Within r2SCAN+rVV10, AcUHfS6 [P-31c] is found to have a minimum Hf–S interatomic distance of 2.54 Å, a minimum U–S interatomic distance of 2.61 Å and a minimum Ac–S interatomic distance of 2.99 Å. Within DFT (r2SCAN), rhombohedral RbAtF₂ [R3̄m, No. 166] is found to have an electron DOS mass m_de of 0.88 mₑ, an effective conduction band density of states (300 K) of 2.1e+19 cm^-3, a gap to the next-higher conduction band of 2.76 eV, a m_h of 2.3 mₑ, a m*_DOS,h of 5.0 mₑ and an effective valence band density of states (300 K) of 2.8e+20 cm^-3. KMnBrCl2 [P4/mmm] was studied in r2SCAN+U+rVV10, where its electron DOS mass m_de equals 1.3 mₑ, its effective conduction band density of states (300 K) equals 3.6e+19 cm^-3, its E(next same-spin CB) − E(lowest CB) equals 0.22 eV, its m_h equals 1.9 mₑ, its m*_DOS,h equals 7.4 mₑ and its effective valence band density of states (300 K) equals 5.1e+20 cm^-3. Within DFT (r2SCAN), cubic Sc₄Ru₇As₆ [Im3̄m, No. 229] is found to have a minimum Ru–As interatomic distance of 2.53 Å and a minimum Sc–Ru interatomic distance of 2.86 Å. Within hybrid DFT (HSE06), cubic AcGaO₃ [Pm3̄m, No. 221] is found to have a computed bandgap of 4.94 eV. Ti4V2Mo5 [P-1] was studied in DFT (r2SCAN) (remark: metallic, and in good metals electrons carry most of the heat), where its ratio of bulk to shear moduli (K/G) equals 3.17, its longitudinal sound velocity v_L equals 5.74 km/s, its S-wave velocity V_S equals 2.70 km/s, its average elastic wave velocity v_m equals 3.04 km/s, its θ_Debye equals 363 K and its minimum lattice thermal conductivity κ_min equals 1.0 W/m-K. orthorhombic La₄NiRu₂ [Fdd2, No. 43] was studied in DFT (r2SCAN), where its ρλ product along the least favorable axis equals 42.0 ×10⁻¹⁶ Ω m². NOBr [P21/c] was studied in hybrid DFT (HSE06), where its computed E_g (direct) equals 2.42 eV and its computed band-gap energy (incl. SOC) equals 2.30 eV.